First-principles data

PBEsol run on Ge₂TiSiN₄O₂ (space group P1) finished: enthalpy of formation = -1.22 eV atom⁻¹
PBEsol run on cadmium germanium nitride (CdGeN₂) (space group P3m1), (11-20) slab, 9.8 Å slab finished: electron affinity = 4.88 eV